Computed values

compound	space group	method	volume [Å³/atom]
Sb4As2Te3	P3m1	r²SCAN+rVV10	29.3
W$_{2}$CuSn	Pm, No. 6	DFT-r2SCAN	19.2